{"formula": "amorphous In2O3", "case": "In atom (bonded to 4 O at 2.03 to 2.11 Å), defect-free, quenched sample 7", "xc": "HSE06 on r2SCAN geometries", "remark": "such values missed their lab check, which had only other elements; a learned potential made the glass", "¹¹⁵In nuclear quadrupole coupling constant (C_Q) [MHz]": -297}
{"formula": "BP (space group F-43m) doped with 6.7×10²⁰ cm⁻³ Se occupying 1.56% of the P sublattice", "case": "neutral dopants in a periodic supercell, undoped r2SCAN lattice parameters, without SOC", "xc": "HSE06 on r2SCAN geometries", "remark": "this method missed its lab check", "calculated ΔEg (undoped host, same electron density, jellium background) [eV]": -0.021, "electron optical mass in the jellium-doped pure host at equal carrier density [m_e]": 0.368, "unscreened plasma energy Ep of the undoped host with an equal conduction-electron density on a uniform positive background [eV]": 1.58}
{"formula": "sinoite (Si2ON2)", "case": "Bi dopant on a Si site", "xc": "DFT (r2SCAN)", "number of unpaired electrons in the -3 charge state": 0.0}
{"formula": "a-CoSi", "case": "melt-quenched, ferromagnetic initial moments, static lattice, two-current model", "xc": "PBEsol + Kubo-Greenwood", "remark": "this method missed its lab check on glasses; spin mixing could raise it; the true value may be far higher, owing to localization; a learned potential made the glass", "ρ0 [μΩ·cm]": 282}
{"formula": "gaseous Ni(CO)(PMe3)", "case": "name: carbonyl(trimethylphosphine)nickel", "xc": "binary-encounter-Bethe (BEB) theory on G0W0 levels//ωB97X-D3(BJ)", "remark": "not checked against measurements", "ionization rate constant Kiz for Maxwellian electrons at Te = 2 eV [m³/s]": 1.8e-15, "ionization rate constant Kiz for Maxwellian electrons at Te = 3 eV [m³/s]": 8.4e-15, "ionization rate constant Kiz for Maxwellian electrons at Te = 5 eV [m³/s]": 3.8e-14, "ionization rate constant Kiz for Maxwellian electrons at Te = 10 eV [m³/s]": 1.6e-13}
{"formula": "clean AlN(10-10) surface", "case": "C atom (in C5H16NSi2; bonded to 3 H and Si; one of 5 alike) of reacted SiMe3(NHSiMe3) (split into C5H16NSi2 (on Al and N) and CH3 (on Al)), coverage 0.59 × 10¹⁴ cm⁻²", "xc": "PBEsol ΔSCF on r2SCAN+rVV10 geometries", "remark": "not checked against measurements; other products may be lower", "core-level C 1s binding-energy shift (relative to C bonded to 3 H and Si in gaseous SiMe3(NHSiMe3)) [eV]": -0.46}
{"formula": "acid dissociation [Y(H3SiO4)(H2O)7]²⁺ ⇌ [Y(H3SiO4)(OH)(H2O)6]⁺ + H⁺ in water", "case": "ligand, in any protonation state: silicate", "xc": "ωB97M-V/SMD//B3LYP-D4 with 12 explicit outer waters", "remark": "this method missed its lab check; the method's mean absolute error on like measurements is 1.6 log units", "pKa value at 25 °C": 7.2, "standard reaction free energy ΔG° at 25 °C [kJ/mol]": 41.0}
{"formula": "amorphous indium-zinc oxide (2:1 In:Zn)", "case": "In atom (bonded to 5 O; 3.60 Å from the defect) at an O vacancy holding two H (charge 0; as two H on metals; the missing O was bonded to 3 In and 1 Zn; nearest metals In at 2.0 Å, In at 2.1 Å, In at 2.4 Å, Zn at 2.7 Å and In at 3.3 Å)", "xc": "HSE06 on r2SCAN geometries", "remark": "such values missed their lab check, which had only other elements; a learned potential made the glass", "¹¹⁵In nuclear quadrupole coupling constant (C_Q) [MHz]": 224}
{"formula": "the reaction SiH3N(CH3)2* → N(CH3)2* + SiH3* on Si-terminated IrSi(011) (axes b < a < c) precovered with 5.1 F per nm²", "case": "1.57 nm² cell", "xc": "harmonic transition-state theory on RPBE//rev-vdW-DF2", "remark": "the surface itself rearranges; any barrier to entering the layer is left out; only an estimate, as no saddle converged; may be too fast, as any rise to the separated fragments isn't counted", "log10 of the reactive sticking probability at 300 °C, assuming no blocking by the layer": -15.8}
{"formula": "non-polar orthorhombic (Pbcn) ZrO2 with Y on 6.25% of the cation sites and Cl on 3.12% of the anion sites", "case": "stress-free, one quasi-random Zr30Y2O62Cl2 cell", "xc": "DFT (r2SCAN)", "remark": "not checked against measurements", "shortest axis of the pseudocubic unit cell [angstrom]": 5.047, "bpc (apc ≤ bpc ≤ cpc) [angstrom]": 5.274, "max(apc, bpc, cpc) [angstrom]": 5.746}
{"formula": "interstitial chlorine just below the scandium-terminated (010) surface of ScSi", "case": "cell axes with c < a < b, Cl density 1.7 nm⁻², best site 2.15 to 4.3 Å into the slab", "xc": "r2SCAN+rVV10 on rescaled rev-vdW-DF2 geometries", "remark": "the same calculation in rev-vdW-DF2 missed its lab check on pure metals; metastable, as a structure with a displaced host atom lies over 1 eV lower", "reaction energy for HCl(g) → Cl(absorbed) + ½ H2(g) (negative if exothermic) [eV]": 1.88, "ΔE relative to on-surface Cl [eV]": 4.48}
{"formula": "TiN(111), with a full layer of O in the places of the next N, and H on one O in three", "case": "N atom (in C8H27HfN4; bonded to H, 2 C and Hf; donating an H bond to O; one of 3 alike) of reacted Hf(NMe2)4 (turned into C8H27HfN4 (with H3 from the slab, on O)), coverage 0.62 per nm²", "xc": "r2SCAN+rVV10", "remark": "an idealized termination; other products may be lower", "length of the N–H bond [angstrom]": 1.10, "length of the N–C bond [angstrom]": 1.48, "length of the N–Hf bond [angstrom]": 2.19, "H-bond distance between its own H and the accepting O atom [angstrom]": 1.40, "height above the topmost non-hydrogen atom of the adsorbate-free surface [angstrom]": 2.3}
{"formula": "amorphous phase of In-Ga-Zn-O with 2:1:2 cation stoichiometry", "case": "O atom (bonded to 2 Ga and 2 Zn; 2.65 Å from the defect) at interstitial H (charge +1; as a hydroxyl; nearest metals Zn at 2.4 Å, Zn at 2.4 Å, In at 2.5 Å, In at 2.6 Å and Ga at 2.7 Å)", "xc": "HSE06 on r2SCAN geometries", "remark": "such values missed their lab check; a learned potential made the glass", "¹⁷O quadrupolar coupling constant C_Q [MHz]": -3.01}
{"formula": "SiFN(CH3)2* → SiN(CH3)2* + F* on Co/Si-terminated CoSi2(110)", "xc": "harmonic transition-state theory on r2SCAN+rVV10//rev-vdW-DF2", "remark": "the same calculation in rev-vdW-DF2 missed its lab check on barriers; the surface itself rearranges", "log₁₀ of the forward rate constant kf (s⁻¹) at 200 °C": 6.8, "log₁₀ of the forward rate constant kf (s⁻¹) at 300 °C": 8.2, "log₁₀ of the forward rate constant kf (s⁻¹) at 400 °C": 9.2}
{"formula": "P21/c HfO2 with 6.25% of the cations replaced by Gd, charge-balanced by O vacancies at 1.56% site concentration", "case": "coherent with the (111) plane of the polar phase at -1% biaxial strain, in its own most stable orientation, one SQS supercell (Hf30Gd2O63)", "xc": "HSE06 on r2SCAN+rVV10 geometries", "remark": "not checked against measurements; the monoclinic phase is strongly distorted; 4f levels left out", "highest occupied state relative to that of the polar Pca2_1 film (anion alignment) [eV]": -0.01, "lowest unoccupied level relative to that of the polar Pca21 film, aligned at the anions [eV]": 0.70}
{"formula": "sublimation 1/2 Ga2(C6H15OSi)4H2(s) → GaC12H31O2Si2(g) (C6H15OSi has SMILES CC(C)(C)[Si](C)(C)[O-])", "case": "molecular crystal, space group Pbcn, 4 formula units per primitive cell, hypothetical packing copied from the Al analogue", "xc": "PBE0-D4//rev-vdW-DF2", "remark": "the same calculation in rev-vdW-DF2 missed its lab check on differences between like compounds", "magnitude of the static lattice energy (vibrations neglected) [kJ/mol]": 179.8, "molar enthalpy of sublimation at T = 298 K, taken as the electronic sublimation energy minus 2RT [kJ/mol]": 174.8}
{"formula": "bare (-111) surface of monoclinic HfO2", "case": "N atom (bonded to 3 C, and to Hf of the surface) of intact adsorbed NMe3, coverage 0.76 × 10¹⁴ cm⁻²", "xc": "HSE06 ΔSCF on r2SCAN+rVV10 geometries", "remark": "not checked against measurements", "core-level N 1s binding-energy shift (relative to N bonded to 3 C in gaseous NMe3) [eV]": 0.81}
{"formula": "monoclinic ZrO2", "case": "O interstitial, M_tot = 0 μ_B at q = 0, M_tot = 1 μ_B at q = -1", "xc": "hybrid DFT (HSE06)", "remark": "a lower electronic state was found; one charge is never the lowest (negative U); such energies were too low in their lab check", "optical ionization energy (vertical) for electron detrapping from charge -1 [eV]": 5.27}
{"formula": "reaction AlH(CH3)2* → AlH(CH3)* + CH3* on Al/Sc-terminated Al3Sc(111) precovered with 5.2 I per nm²", "case": "in-plane cell area 1.16 nm²", "xc": "r2SCAN+rVV10//rev-vdW-DF2", "remark": "the same calculation in rev-vdW-DF2 missed its lab check on clean surfaces' barriers; only an estimate, as no saddle converged", "reverse barrier referenced to the products adsorbed separately [eV]": 0.85, "transition-state level on the energy profile, with the gas-phase reactant as zero [eV]": -0.53}
{"formula": "polar orthorhombic (Pca21) Hf0.5Zr0.5O2 with Be on 3.12% of the cation sites and compensating vacancies on 1.56% of the O sites", "case": "(111) film at +2% biaxial strain, one quasi-random Zr16Hf15BeO63 cell, uniform polarization reversal with oxygen crossing the cation planes, through Pbcm", "xc": "DFT-PBEsol", "remark": "the same calculation in r2SCAN+rVV10 missed its lab check; real films switch at far lower fields", "intrinsic Ec from the steepest slope of the path (forward) [MV/cm]": 15.4, "intrinsic coercive field from the maximum slope of the switching path, backward [MV/cm]": 14.9}
{"formula": "HfSiO4", "sg": "I41/amd, tetragonal", "case": "Si on the Hf site complexed with an Al dopant on a Si site, charge -2, spin 1/2, about C1 symmetry, nucleus: O with 1 Si at 1.60 Å and 1 Hf at 2.14 Å, 2.42 Å from the atom with the most spin", "xc": "hybrid DFT (HSE06)", "¹⁷O isotropic hyperfine coupling constant [MHz]": -90.9, "¹⁷O anisotropic hfi parameter (A∥ − a)/2 [MHz]": -7.42, "nuclear quadrupole coupling constant of ¹⁷O [MHz]": 2.66, "EFG asymmetry parameter η": 0.82, "net spin within the atom's Voronoi cell [electrons]": 0.063, "s-orbital spin population in the atom's PAW sphere [electrons]": 0.010}
{"formula": "molecular N2 at an interstitial site in a-InGaZnO4 generated with a cooling rate of 3 K/ps", "case": "mean over sites beside voids", "xc": "DD-PBE0 + transition-state theory with r2SCAN prefactors", "remark": "a learned potential made the glass; not checked against measurements; a lower hop is often missed; one hop doesn't show how mobile it is", "log10 k for the minimum-barrier hop of N2 to a new site (k in s⁻¹), q = 0, at 100 °C": -10.3, "log10 k for the minimum-barrier hop of N2 to a new site (k in s⁻¹), q = 0, at 250 °C": -3.6, "log10 k for the minimum-barrier hop of N2 to a new site (k in s⁻¹), q = 0, at 400 °C": 0.0}
{"formula": "P substituting for Si at the coincidence interface of B20 CoSi(001) with O-terminated α-quartz SiO2(0001)", "case": "substituting for Si 1.7 Å from the interface plane, one solute atom per 1.54 nm², matched at 8:7 surface cells, rotated by 0°, SiO2 strained by 2.9% and 1.8%", "xc": "DFT (r2SCAN)", "remark": "not checked against measurements; an idealized interface, with no sites tried inside the SiO2; the partner has distorted; r2SCAN probably overstates its magnetism; the host has moments that may be an artifact; the interface was relaxed in a higher electronic state", "solute binding energy relative to a substitutional site in bulk CoSi, negative if bound [eV]": -0.54}
{"formula": "bare bixbyite Y2O3(111)", "case": "C atom (in CHO2; bonded to H and 2 O) of reacted HCOOH (split into CHO2 (on Y) and H (on O)), coverage 0.52 per nm²", "xc": "HSE06 ΔSCF on r2SCAN+rVV10 geometries", "remark": "not checked against measurements; other products may be lower; less sure, as electrons probably drifted into a level that the hole pulls down", "C 1s binding energy shift vs. gaseous HCOOH (reference C bonded to H and 2 O) [eV]": -2.02}